{"compound": "Mo3Nb", "space_group": "Immm, #71", "method": "OFR2", "average volume per atom [Å³ per atom]": 15.9}
{"compound": "sodium hydrogen selenide", "space_group": "Ama2, #40", "method": "HSE", "unit-cell parameter a [Å]": 7.588, "cell parameter along the b axis [Å]": 6.536, "lattice parameter c [Å]": 6.197}
{"compound": "La3P2Rh9", "space_group": "P-3m1, #164", "method": "optB88-vdW", "DOS near EF (about ±0.4 eV) [states/eV per atom]": 0.628}
{"compound": "B2LaNi8Zr", "space_group": "P6/mmm, #191", "system": "neutral B vacancy (VB), 36-atom supercell, referenced to the pure elements", "method": "SevenNet-0 (machine-learned potential)", "formation energy E_f [eV]": 1.52}
{"compound": "Sc4PdNi3", "space_group": "R-3m", "system": "(10-10) surface, 3.9 Å film", "method": "HSE", "electron work function [eV]": 2.82}
{"compound": "BiO2", "space_group": "P-1", "system": "Re substituting for Bi (6-fold site), 1 in 12", "method": "DD-PBE0", "calculated electronic gap between occupied and empty levels [eV]": 1.147}
{"compound": "F6KLiRh(11-20) surface", "space_group": "P312, #149", "system": "7.8 Å thick", "method": "r²SCAN", "E_vac − E_CBM [eV]": 7.12}
{"compound": "O8P2ScV", "space_group": "C2/m, #12", "method": "r²SCAN", "unit-cell parameter a [Å]": 7.890, "cell parameter along the b axis [Å]": 5.276, "lattice parameter c [Å]": 6.477}
{"compound": "MnFe2Co8Ni", "space_group": "Cmm2", "system": "(010) surface, 15.7 Å film", "method": "HSE12", "DOS near EF (about ±0.2 eV) [states/eV per atom]": 0.171, "spin polarisation of the electronic states near the Fermi level [%]": -0.52, "highest spin magnetic moment among all atomic sites [μ_B]": 3.891}
{"compound": "TaW14Zr", "space_group": "Cmmm, #65", "method": "HSE", "DOS near EF (about ±0.4 eV) [states/eV per atom]": 0.311}
{"compound": "AsCoNi", "space_group": "Pnma, #62", "method": "GGA-PBEsol", "Debye temperature ΘD from the average sound velocity [K]": 379.1}
{"compound": "ordered Hg0.5Zn0.5Se0.75Te0.25", "space_group": "P-4m2, #115", "system": "Fe-on-Zn substitution (FeZn), 1-in-8 replacement", "method": "r2SCANh", "calculated maximum gap around the Fermi energy [eV]": 0.653, "calculated electronic gap between occupied and empty levels [eV]": 0.653, "total spin moment per cell [μ_B]": 4, "highest spin magnetic moment among all atomic sites [μ_B]": 3.557}
{"compound": "Hf3S3Se2Te", "space_group": "R3, #146", "system": "2D form, N = 2 layers", "method": "rVV10", "cleavage energy [J m-2]": 0.38}
{"compound": "LaYInGa", "system": "(110) film, about 8 Å thick, with Sn for the outermost In", "method": "HSE", "calculated band gap [eV]": 0.00}
{"compound": "Mg6O8Si", "space_group": "Fm-3m, #225", "system": "Al-on-Mg substitution (AlMg), 1-in-12 replacement", "method": "vdW-DF3-opt1", "substitution energy E_sub [eV]": 2.94}
{"compound": "AgSe2Y(11-20) surface", "space_group": "P-3m1, #164", "system": "4.0 Å thick", "method": "HISS", "ionization potential [eV]": 6.27}
{"compound": "InGaAs2", "space_group": "I-42d", "system": "(110) surface, 12.5 Å film", "method": "PBEsol+D3(BJ)", "remark": "doubtful: it includes the strain energy of another functional's geometry", "surface energy per unit area [J m-2]": 0.88}
{"compound": "CoMo2Rh5", "space_group": "Amm2, #38", "system": "neutral N interstitial (N(i)), supercell size: 32 atoms", "method": "LDA", "remark": "doubtful", "total spin moment per cell [μ_B]": 0.044}
{"compound": "Ag6TeO8", "space_group": "R-3", "method": "GGA-PBEsol", "DOS near EF (about ±0.4 eV) [states/eV per atom]": 0.362}
{"compound": "BaCa3Pd", "system": "thin film exposing the (10-10) face, ~14 Å thick, indexed on the ordered crystal's axes, outermost Ba replaced by Eu", "method": "HISS", "total magnetic moment per atom [μB per atom]": 0.80}
{"compound": "OZnZr3", "space_group": "Cmcm, #63", "method": "GGA-PBEsol", "min. optical phonon freq. at Γ (imag. as negative) [cm-1]": 100.6}
{"compound": "AlInS2Se", "space_group": "Cmc2_1, #36", "method": "r2SCAN+D3(BJ)", "formation enthalpy [eV per atom]": -0.99}
{"compound": "perovskite KO3U", "system": "Mo-on-U substitution (MoU), 1-in-7 replacement", "method": "GGA-PBEsol", "substitution energy E_sub [eV]": 4.62}
{"compound": "CoNi2Ga3", "space_group": "P4/mmm", "system": "Mn substituting for Co, 1 in 4", "method": "r²SCAN", "DOS near EF (about ±0.4 eV) [states/eV per atom]": 0.430, "spin polarisation of the electronic states near the Fermi level [%]": -16.91, "total spin moment per cell [μ_B]": 6.986, "highest spin magnetic moment among all atomic sites [μ_B]": 3.491}
{"compound": "stannite-type Cu2GeHgTe4", "method": "PET-OMat-S (machine-learned potential)", "C44 [GPa]": 25.93, "highest zone-center phonon frequency of the computed cell [cm-1]": 212.3, "ν (Hill average)": 0.322, "longitudinal wave velocity of the polycrystalline aggregate [km s⁻¹]": 3.314, "shear sound speed (polycrystalline) [km s⁻¹]": 1.698, "Debye temperature ΘD from the average sound velocity [K]": 183.1}
{"compound": "CsCrVCl6", "space_group": "P312", "system": "neutral Li interstitial, 27-atom cell", "method": "r²SCAN", "total spin moment per cell [μ_B]": 19, "highest spin magnetic moment among all atomic sites [μ_B]": 3.209}
{"compound": "C2Hf3N", "space_group": "P-3m1, #164", "system": "neutral N vacancy (VN), 54-atom supercell, referenced to the pure elements", "method": "PET-MAD-S 1.6 (machine-learned potential)", "formation energy E_f [eV]": 3.87}
{"compound": "ordered Rb0.8K0.2I", "space_group": "Immm, #71", "system": "neutral H interstitial (H(i)), 30-atom supercell, referenced to the pure elements", "method": "r²SCAN", "formation energy E_f [eV]": 2.11}
{"compound": "gersdorffite (nickel arsenic sulfide)", "space_group": "P2_13, #198", "system": "neutral Ni-on-As antisite defect (NiAs), supercell size: 24 atoms", "method": "GGA-PBEsol", "DOS near EF (about ±0.4 eV) [states/eV per atom]": 0.590, "spin polarisation of the electronic states near the Fermi level [%]": -3.21, "total spin moment per cell [μ_B]": 0.459, "highest spin magnetic moment among all atomic sites [μ_B]": 0.285}
{"compound": "ScTi2Zn6", "space_group": "P6/mmm", "system": "(10-10) surface, 19.1 Å film", "method": "OFR2", "remark": "doubtful: it includes the strain energy of another functional's geometry", "surface energy per unit area [J m-2]": 1.72}
{"compound": "famatinite (Cu3S4Sb)", "system": "Li-on-Sb substitution (LiSb), 1-in-4 replacement", "method": "SevenNet-l3i5 (machine-learned potential)", "substitution energy E_sub [eV]": -0.35}
{"compound": "NiIn6", "space_group": "P4/mmm", "system": "Cd substituting for In (site 3 of 3), 1 in 24", "method": "r²SCAN", "DOS near EF (about ±0.4 eV) [states/eV per atom]": 0.478}